| Compound | Space group | Case | lab value | Functional | Result |
|---|---|---|---|---|---|
| WMo2Se2Te4 | P3m1, trigonal | (0001)-plane biaxial strain: +2%, cell clamped out of plane | - | HSE06 hybrid DFT | calculated E_g (direct) 0.652 eV |
| Cu2Ga2SeTe3 | C2 | -2.4% biaxial strain in the (001) plane | - | HSE06 hybrid DFT | calculated E_g (direct) 1.361 eV; strain energy E_s 8.970 meV/atom; average in-plane stress (σ_xx + σ_yy)/2 (tensile > 0) -2.337 GPa |
| Ag2SiS3 | Cmc21, orthorhombic | - | - | LMBJ | calculated E_g (direct) 2.505 eV |
| half-Heusler ScPtSb | F-43m | - | - | DFT-LDA | calculated E_g (direct) 0.608 eV |
| CdAlGaSe3Te | P1 | +3% biaxial strain in the (100) plane, other dimensions held | - | SOGGA11-X | calculated E_g (direct) 3.945 eV |
| ordered Mg0.25Cd0.25Hg0.5S | I-42m, tetragonal | - | - | HSE06 hybrid DFT | calculated E_g (direct) 1.694 eV |
| hexagonal zinc(II) sulfide | - | uniaxial strain ε = +2.4% along [11-20] | unstrained ZnS (2H, P63mc): band gap 3.91 eV (2 K, gap at Gamma) | HSE06 hybrid DFT | calculated E_g (direct) 3.212 eV |
| ordered KBa0.5Sr0.5I3 | R3, rhombohedral | (0001)-plane biaxial strain: -1.5%, cell clamped out of plane | - | r²SCAN0 | calculated E_g (direct) 6.185 eV |